PBEsol on HSE06 geometries run on 4H-SiC in P63mc, magnesium–arsenic complex (Mg_Si–As_Si), 4H polytype, charge +1, spin 1, on the hexagonal site of Si and the quasi-cubic site of Si, about Cs symmetry, nucleus: As with 4 C at 1.87 to 1.94 Å, part of the defect, 5.0 Å from the atom with the most spin (remark: the isotropic part lacks core polarization; in a test radical the isotropic part was over 25% off the all-electron value) finished: isotropic ⁷⁵As hyperfine coupling a = 0.28 MHz, axial ⁷⁵As hyperfine coupling b (A∥ = a + 2b) = 0.61 MHz
r2SCAN on HSE06 geometries run on zinc-blende GaAs in F-43m, Sn on As's site, charge 0, spin 1/2, about C1 symmetry, nucleus: As with 4 Ga at 2.45 to 2.47 Å, 3.99 Å from the atom with the most spin (remark: probably depends on the cell's size; sensitive to the k-mesh; the isotropic part lacks core polarization; in a test radical the isotropic part was over 25% off the all-electron value) finished: isotropic ⁷⁵As hyperfine coupling a = 19.5 MHz, axial ⁷⁵As hyperfine coupling b (A∥ = a + 2b) = 17.2 MHz
r2SCAN on HSE06 geometries run on α-quartz SiO2 in P3221, As on Si's site next to Ga on Si's site, charge -1, spin 1/2, about C1 symmetry, nucleus: As with 4 O at 1.69 to 1.88 Å, part of the defect and with the most spin (remark: this charge is never the stable one; the isotropic part lacks core polarization; in a test radical the isotropic part was over 25% off the all-electron value) finished: isotropic ⁷⁵As hyperfine coupling a = 3936 MHz, axial ⁷⁵As hyperfine coupling b (A∥ = a + 2b) = 85.9 MHz